Calculated properties

PtAuSn2 in P-3m1, (11-20) surface, 4.3 Å film | GGA-PBE | average nearest-neighbour interatomic distance 2.712 angstrom | separation of the film's two opposite outermost atomic planes 2.968 angstrom | minimum interatomic distance 2.686 angstrom